Computed values

Cu2SiTe3 in Cm by r2SCAN meta-GGA -> density 5.720 g/cm³, mean distance to the nearest neighbour 2.537 Å, mean distance from Te to its 4 nearest neighbours 2.568 Å; vs experimental value: Cu2SiTe3 (cubic): density 5.47 g/cm³ (possibly tetragonal)
ordered Sn0.4Ge0.6S0.4Te0.6 in #8, ε_[100] = +0.5%, uniaxial by GGA-PBEsol -> lowest optical phonon at the zone centre (negative if imaginary) 37.03 cm⁻¹
HfNiP in P-6m2, -2.4% biaxial strain in the (0001) plane by HSE06 hybrid DFT (remark: without LO-TO splitting) -> highest zone-center phonon 492 cm⁻¹
In2Al4N5P in P3m1 by GGA-PBEsol (remark: without LO-TO splitting) -> highest zone-center phonon 779 cm⁻¹
SrLa3Zn2 intermetallic in #123 by r2SCAN meta-GGA -> formation energy -0.18 eV per atom
Ba2SrAg intermetallic in #123 by optB88-vdW -> density of states within about 0.2 eV of the Fermi level 1.034 states/eV per atom, mean Fermi velocity 2.998 10⁵ m/s, Drude plasma energy (mean over directions) 2.890 eV, Drude plasma energy (in the basal plane) 2.887 eV, Drude plasma energy (along c) 2.894 eV, resistivity times mean free path, ρλ (mean over directions) 22.73 10⁻¹⁶ Ω m²
ordered Mg0.6Zn0.4Se in #119, +3% strain along the [110] axis, no transverse cell relaxation by GGA-PBEsol (remark: without LO-TO splitting) -> highest zone-center phonon 325 cm⁻¹
ordered Sr0.5Ca1.5Pb3Ga in #160 by PET-OMat-S (machine-learned potential) -> volume 30.7 Å³ per atom
ordered Ba2.5Sr0.5Zn in #139 by GGA-PBEsol -> bulk modulus 14 GPa
RbVOBr4 in C2 by HSE06 hybrid DFT -> formation energy -1.50 eV per atom
strontium iridium oxide (SrIr2O6) in #162 by GGA-PBEsol -> density of states within about 0.2 eV of the Fermi level 0.831 states/eV per atom, spin polarisation near the Fermi level 10.98 %, largest spin moment on one atom 0.351 μB
RbTlCuAuI4 in C2 by SevenNet-0 (machine-learned potential) -> volume 44.0 Å³ per atom
silver strontium iodide (Ag2SrI4) in #12 by r2SCAN meta-GGA -> volume 40.2 Å³ per atom
ScCu5 intermetallic in #216 by GGA-PBEsol -> volume 13.0 Å³ per atom
chromium nickel gallium sulfide (Cr4NiGaS8) in #216 by PET-OMat-S (machine-learned potential) -> formation energy -0.69 eV per atom
BiInSb2Se6 in #44 by MS-B86bl (remark: doubtful) -> density of states within about 0.2 eV of the Fermi level 0.420 states/eV per atom